Simulation summary

DFT-PBEsol predicts that SrC2 [P-1] (started as P-1 (form 1)) has a mean high-frequency relative permittivity of 3.725 and a long-wavelength index of refraction (isotropic average) of 1.930.